[r²SCAN] Zr6Ge2Si (P-62m, #189): number of electrons in occupied 4d states per Zr atom = 3.1, mean energy of the filled zirconium 4d states measured from the Fermi level = -1.49 eV, number of electrons in occupied 4s states per Ge atom = 1.4, mean energy of the filled germanium 4s states measured from the Fermi level = -8.63 eV, number of electrons in occupied 4p states per Ge atom = 3.1, mean energy of the filled germanium 4p states measured from the Fermi level = -2.52 eV
[r²SCAN] RbLi3S2 (C2/m): me* (12° from [001]) = 0.34 mₑ, electron effective mass m* along a direction tilted 12° from the reciprocal axis a* = 0.43 mₑ, b-axis electron effective mass = 0.47 mₑ